Computed values

[r²SCAN+rVV10] (101)-oriented alpha-cristobalite SiO₂ with a silanol number of 4.9 OH/nm2 (all single silanols), reaction O-SiH(NMe2)2* + Me2NNH2 → O-SiH(NMe2)(NHNMe2)* + HNMe2 (co-reactant's ligand exchange; following O-H* + SiH(NMe2)3 → O-SiH(NMe2)2* + HNMe2; the grafted Si is bonded to one O of the surface), 1.63 nm² supercell: zero-point energy correction to the activation barrier from the adsorbed state = 0.06 eV, ZPE(TS) − ZPE(separated reactants) = 0.10 eV, ΔE_ZPE for reactant adsorption before reaction = 0.04 eV, change in zero-point energy from isolated reactants to isolated products = -0.03 eV
[r²SCAN+rVV10] clean Si(111)-(2×2) adatom reconstruction, reaction P(SiH3)3(g) → P(SiH3)2* + SiH3* (dissociative adsorption; P(SiH3)2 goes to the Si adatom and SiH3 to the Si rest atom) at an adatom and the nearest rest atom (bare Si and bare Si), 1.54 nm² surface cell (remark: the surface has already gained unpaired spins): zero-point energy correction to the activation energy from the adsorbed state = 0.01 eV, ΔE_ZPE of adsorption, prior to reaction = 0.02 eV
[r²SCAN+rVV10] otherwise H-covered Ge(001)-2×1, reaction P(SiH3)3(g) → P(SiH3)2* + SiH3* (dissociative adsorption) at the two atoms of one dimer (bare Ge and bare Ge), 2.56 nm² cell: zero-point energy correction to the activation energy from the adsorbed state = -0.02 eV, ZPE correction to the apparent activation barrier, measured from the separated reactants = 0.02 eV, ΔE_ZPE of adsorption, prior to reaction = 0.05 eV, ZPE(product) − ZPE(separated reactants) = 0.03 eV
[r²SCAN+rVV10] β-Si3N4(0001) with 6.0 NH2 and 6.0 NH per nm², etch step (*N)2(*NH)Zr(NH2) + HF(g) + H2O(g) → (*N)2(*NH)ZrF + H2O(g) + NH3(g) (HF replacing NH2, with H2O as the proton's relay; Zr in place of the reacting Si atom; the site also has a dative bond to *NH), 1.50 nm² cell (remark: the saddle covers only a later part of the step; the saddle may be that of another motion): zero-point correction to the activation barrier (from an intermediate) = -0.06 eV, change in zero-point energy from the separated reactants to the transition state = 0.21 eV